Simulation summary

PBEsol on r2SCAN+rVV10 geometries predicts that a free-standing (001) slab of polar orthorhombic (Pca21) HfO2 with 6 cation layers (polar axis c, 1×2 cell, with 2 × (OH⁻ added on the positive face and H⁺ added on the negative face), doped with 1 Si for Hf per 52 Å² cell, dopants in the middle layers) (remark: not checked against measurements; sensitive to the arrangement of H; its sign can depend on which middle layer the dopants took) has a doping-induced change in the vacuum level difference (positive polar surface minus negative polar surface) of 0.95 eV.
PBE0-D3(BJ)/SMD//B3LYP-D4 with no outer waters predicts that the aqueous conversion of [In(C3H4N2)(OH)(H2O)4]²⁺ (octahedral, singlet, ligand bound by 1 ring N, protonated at ring N) to [In(C3H4N2)(OH)(H2O)5]²⁺ (pentagonal bipyramidal, singlet, ligand bound by 1 ring N, protonated at ring N) (balanced by liquid water; ligand, in any protonation state: pyrazole) (remark: not checked against measurements) has a Gibbs energy change under standard-state conditions at 25 °C of 21.6 kJ mol⁻¹.
r²SCAN gives an O atom (bonded to 2 Ga and 1 Zn; 2.75 Å from the defect) at an O vacancy holding one H (charge +1; as H on metal; the missing O was bonded to 3 Ga; nearest metals Ga at 1.9 Å, Ga at 2.4 Å, Ga at 2.6 Å, Ga at 3.0 Å and Zn at 3.3 Å) in amorphous GaZnO_x (Ga/Zn = 2/1) (remark: such values missed their lab check; a learned potential made the glass; includes a lasting rearrangement of the glass) a C_Q(¹⁷O) of 4.49 MHz and an asymmetry parameter of the nuclear quadrupole interaction of 0.51.
scalar-relativistic r2SCAN predicts that the isolated neutral H–Xe diatomic system (for the lowest-energy unrestricted determinant found) has an expectation value of the total spin-squared operator S² at r = 1.2 Å of 0.75, an expectation value of the total spin-squared operator S² at r = 1.3 Å of 0.75, an expectation value of the total spin-squared operator S² at r = 1.4 Å of 0.75, an expectation value of the total spin-squared operator S² at r = 1.5 Å of 0.75, an expectation value of the total spin-squared operator S² at r = 1.6 Å of 0.75 and an expectation value of the total spin-squared operator S² at r = 1.8 Å of 0.76.
harmonic transition-state theory on RPBE//rev-vdW-DF2 predicts that scission of surface-bound MoO2(C2H5)I into surface-bound MoO2I and C2H5 on Mo(110) (remark: a bond is so stretched that an adsorbate may be little more than its pieces) has a base-10 logarithm of the per-site reverse rate constant in s⁻¹ at 300 °C and unit coverages of 5.2.
ωB97M-V//ωB97X-D3(BJ) gives the gas-phase dissociation SiEtF2 → SiF2 + C2H5 (remark: not checked against measurements) a dissociation energy at 0 K of 1.46 eV.
RPBE on r2SCAN+rVV10 geometries predicts that single Sn atom on free-standing monolayer 1H-WS2 with a single W vacancy (remark: not checked against measurements; leaving the opening costs more) has an out-of-plane migration barrier through the layer, starting at the deepest site of 1.77 eV.
DD-RSH-CAM predicts that a Nb_Zr center in monoclinic zirconium(IV) oxide (remark: this method missed its lab check) has a highest stable charge q of 1 e and a lowest thermodynamically stable charge state of -1 e.
RPBE on r2SCAN+rVV10 geometries predicts that a shorted capacitor of polar (Pca21) Hf0.5Zr0.5O2 (111) between Ru(0001) electrodes (6 cation planes thick, ordered alloy, hcp Ru strained to fit the film, abrupt single-domain model, polarization counted from cubic fluorite, with 1 O added for each outermost cation at its top interface, polarized toward the top interface) (remark: not checked against measurements) has a change in the top electron barrier on going from the stoichiometric to the off-stoichiometric interface of 0.56 eV.
r2SCAN+rVV10 with HSE06 band edges + a hydrogenic model with r2SCAN's band mass gives an As_Sn center in alpha-tin(II) oxide (#129) (remark: an unsure finite-size correction; this method missed its lab check) a (0/+) thermodynamic transition level above the valence band edge of 0.26 eV and a (0/+) thermodynamic transition level below the conduction band edge of 0.01 eV.
optB88-vdW//rev-vdW-DF2 predicts that the elementary step SiFI3* → SiI3* + F* on the Si-terminated (011) surface of PtSi (axes b < a < c) (remark: not checked against measurements; a pose with a barely broken bond is lower) has a reaction energy relative to isolated adsorbed species, without coadsorbate interactions of -1.44 eV.
scalar-relativistic ωB97M-V predicts that an isolated pair of neutral H and C atoms (lowest electronic state found, head-on collision, by centre-of-mass energy) (remark: not checked against measurements) has an internuclear separation at closest approach for E = 1 eV of 0.741 Å, an internuclear separation at closest approach for E = 3 eV of 0.694 Å, an internuclear separation at closest approach for E = 10 eV of 0.592 Å, an internuclear separation at closest approach for E = 30 eV of 0.4547 Å, an internuclear separation at closest approach for E = 100 eV of 0.2843 Å and an internuclear separation at closest approach for E = 300 eV of 0.1495 Å.
transition-state theory on HSE06-D3(BJ)//r2SCAN+rVV10 predicts that the reaction Mg(C5H5)2(g) + H* → MgC5H5* + C5H6(g) (exchange with a surface group; the molecule's C atom bonds to the surface group's H atom, and the rest of the molecule stays on the surface) at a surface N adatom on H-terminated Al0.25Ga0.75N(0001)-(2×2) with N adatoms (periodic surface cell, 1.04 nm²) (remark: not checked against measurements; a higher saddle may lie on the way; one random arrangement of the alloy; the products lie above the transition state; the saddle covers only a later part of the step) has a log10 of the rate constant in s⁻¹ from the start of the path at 700 °C of 5.7, a log10 of the rate constant in s⁻¹ from the start of the path at 900 °C of 7.0 and a log10 of the rate constant in s⁻¹ from the start of the path at 1100 °C of 7.8.
r²SCAN predicts that calcium- and silicon-codoped wurtzite AlN, with 8.33% and 8.33% of cation sites occupied, respectively ((0001) film, ε_xx = ε_yy = +3%, single SQS cell (Al40Ca4Si4N48)) (remark: not checked against measurements) has a lattice constant a of 3.239 Å and a c lattice parameter of 4.935 Å.
transition-state theory on CCSD(T)//PBE0-D3(BJ) predicts that the gas-phase reaction AsH2(NCO) → AsH + HNCO (remark: not checked against measurements; the products need a change of spin) has a log10 k∞ (s⁻¹) at 200 °C of -10.7, a log10 k∞ (s⁻¹) at 300 °C of -6.4 and a log10 k∞ (s⁻¹) at 400 °C of -3.4.
rev-vdW-DF2 gives SiH2CH3(a) → CH3(a) + SiH2(a) at the Si-terminated NiSi2(111) surface a r(C···Si) of the scissile bond in the transition structure of 2.16 Å, an absolute value of the transition-state imaginary frequency, frozen slab of 272 cm^-1, a net Bader charge of the adsorbate at the transition state of -0.01 e and a ZPE difference between transition state and initial state of -0.03 eV.